DFT results

compound & space group & case & method & remark & isotropic hyperfine interaction parameter for tantalum-181 [MHz] \\
\hline
polar orthorhombic HfO2 & Pca2_1, orthorhombic & Ta–Al complex (Ta_Hf–Al_Hf), charge -1, spin 1/2, about C1 symmetry, nucleus: Ta with 7 O at 1.97 to 2.33 Å, part of the defect and with the most spin & DD-PBE0 on HSE06 geometries & transition-metal guests' couplings missed their lab check; much of the isotropic part may be the PAW potential's error; the PAW potential made test molecules' isotropic parts too large; the electron may be partly the host's own; the orbital term is left out, and may be large; the isotropic part lacks core polarization & -561 \\